When the reaction Rh(CH2CHCH2)(CO)2* → Rh(CO)2* + CH2CHCH2* on the Al/Rh termination of RhAl(110) precovered by CH2CHCH2 at 2.0 per nm² (supercell area of 1.01 nm²) is calculated with harmonic transition-state theory on r2SCAN+rVV10//rev-vdW-DF2 (remark: the same calculation in rev-vdW-DF2 missed its lab check on clean surfaces' barriers; the saddle has no imaginary mode on a rigid slab; the saddle is mainly another motion than the bond's breaking; may be too fast, as any rise to the separated fragments isn't counted), the log10 of the forward rate constant in s⁻¹ at 200 °C is 6.5, the log10 of the forward rate constant in s⁻¹ at 300 °C is 7.7, the log10 of the forward rate constant in s⁻¹ at 400 °C is 8.5 and the common logarithm of the reaction probability per surface collision from the gas phase at 300 °C, layer blocking not included is 0.0.
We ran r2SCAN on a Te-for-O substitution in bixbyite indium(III) oxide (spin state with total moment 1 μB for defect charge +3 and 0 μB for defect charge +2, metastable form of the defect at charge +2) (remark: it has rearranged away from the named sites; one charge is never the lowest (negative U); such values missed their lab check) and found that its reorganization energy in charge state +3, from the optimized geometry of charge state +2 is 0.95 eV, its mean number of phonons emitted (Huang–Rhys factor) on relaxing in charge state +3 from the charge +2 geometry is 39, its energy of the effective phonon mode at charge +3, 1D configuration coordinate for the +3/+2 transition is 20 meV and its energy of the effective phonon mode at charge +2, 1D configuration coordinate for the +3/+2 transition is 17 meV.